Simulation summary

* Al2BP2As (space group P3m1), neutral B vacancy, 54-atom cell: GGA-PBEsol (remark: doubtful: the moment doesn't fit the electron count, so bands are partly filled on this k-mesh) net spin moment of the cell 0.839 μB, largest spin moment on one atom 0.069 μB
* OsClBr$_3$ (space group Cc, No. 9), neutral antisite chlorine on the bromine sublattice (ClBr) (site 2 of 3), calculated in a cell of 30 atoms: r2SCAN+rVV10 net spin moment of the cell 12 μB, largest spin moment on one atom 1.188 μB